DFT results

sodium zinc antimonide (NaZnSb) in No. 129, (100) face, 11.0 Å film by LDA (remark: doubtful: it includes the strain energy of another functional's geometry) -> surface energy γ 0.48 J/m²
tantalum tin selenide TaSnSe4 in No. 10, freestanding sheet, 1 layer by optB86b-vdW (remark: doubtful: it includes the strain energy of another functional's geometry) -> ΔH_f -0.45 eV atom⁻¹
Ge2BiSbTe5 in Cm, (010) surface, 12.3 Å film by LDA -> calculated lowest direct bandgap 0.626 eV
barium silver nickel phosphide BaAgNiP2 in No. 119, (100) face, 6.2 Å film by MACE-MPA-0 (machine-learned potential) -> surface energy γ 0.44 J/m²